DFT results

LAK run on MnScBiFeO6 (R3, rhombohedral) (remark: doubtful: it includes the strain energy of another functional's geometry) finished: energy of mixing from MnBi2FeO6 and MnSc2FeO6 in the R-3 structure = 24.44 meV/atom